HSE06 run on (001)-oriented pseudobrookite magnesium dititanate surface, t_film = 10.1 Å finished: ionization energy = 7.21 eV
PET-OMat-S (machine-learned potential) run on (10-10)-oriented rhombohedral RuRe surface (R-3m, no. 166), t_film = 3.9 Å finished: surface energy = 2.90 J/m2